Simulation summary

Formula; System; Functional; E_vac − E_CBM [eV]
Hf₂TiS₆; freestanding sheet; LDA; 5.80
SnO; freestanding sheet; PBE; 2.29
GeSe; freestanding sheet; WC; 3.50
In₂GaAlSe₆; freestanding sheet, biaxially strained in plane by +6%; PBE; 4.67